Calculated properties

AlHfTi6 in P-6m2, +1% equibiaxial strain in (0001), other strain components zero | GGA-PBEsol | min. optical phonon freq. at Γ (imag. as negative) 88.63 cm⁻¹